Li₂TaO₃ (#12); r2SCAN; isochoric specific heat capacity (298 K) 0.473 J/(g K)
In4GeS3 (I4/mmm), electrons; HSE06 with spin–orbit coupling; Seebeck coefficient S at T = 900 K and doping concentration 1e+18 cm⁻³ -8 μV K⁻¹; Seebeck coefficient S at T = 900 K and doping concentration 1e+19 cm⁻³ -8 μV K⁻¹; Seebeck coefficient S at T = 900 K and doping concentration 1e+20 cm⁻³ -7 μV K⁻¹; Seebeck coefficient S at T = 900 K and doping concentration 1e+21 cm⁻³ -5 μV K⁻¹
Gd₅Lu₃O₁₂ (#24), at 300 K; r2SCAN; κ_L 10 W m-1 K-1; lattice contribution to thermal conductivity in the isotopically pure limit 10 W m-1 K-1; lattice thermal conductivity including grain-boundary scattering (100 nm grains) 4.9 W m-1 K-1; lattice thermal diffusivity α_L 4.5 mm²/s; constant-volume heat capacity 2.27 MJ/(m³ K); heat-capacity-weighted anharmonic phonon linewidth as a percentage of frequency 1.5
orthorhombic SnSe (#62), electrons in the conduction band; PBEsol on HSE06 bands with spin–orbit coupling; total DOS mass m_d* at T = 300 K 0.39 mₑ; effective DOS N_eff (T = 300 K) 0.61 ×10¹⁹ per cm³; modeled Seebeck coefficient at a carrier concentration of 1 × 10¹⁸ cm⁻³ and 300 K -340 μV K⁻¹; modelled peak thermoelectric power factor at 300 K 13 μW/(cm K²); optical dielectric constant 15.5; static dielectric constant 31.3
Bi₂(SO₄)(TeO₃)₂ (#15); r2SCAN (remark: without LO-TO splitting); highest phonon wavenumber at q = 0 (without LO–TO splitting) 1105 cm^-1
γ-P₃N₅; r2SCAN; upper-bound estimate of the polarization reversal barrier E_b 103 meV atom⁻¹; potential-well depth of the polar phase (upper limit) 22.6 meV atom⁻¹; intrinsic coercive field E_c (upper bound) 183 MV/cm; total-energy difference E(nonpolar reference) − E(polar) 22.6 meV atom⁻¹
α-MnMoO4-type CrVO₄ (#12), at 600 K; r2SCAN+U; lattice thermal conductivity along the a axis 4.6 W m-1 K-1; lattice thermal conductivity along the b axis 4.1 W m-1 K-1; c-axis lattice thermal conductivity 4.8 W m-1 K-1
NaGaCl4 (P212121), holes; r2SCAN with spin–orbit coupling (remark: The holes are so heavy that they may hop rather than move in bands, which the calculation assumes); Seebeck coefficient S at T = 600 K and doping concentration 1e+18 cm⁻³ 810 μV K⁻¹; Seebeck coefficient S at T = 600 K and doping concentration 1e+19 cm⁻³ 611 μV K⁻¹; Seebeck coefficient S at T = 600 K and doping concentration 1e+20 cm⁻³ 413 μV K⁻¹; Seebeck coefficient S at T = 600 K and doping concentration 1e+21 cm⁻³ 218 μV K⁻¹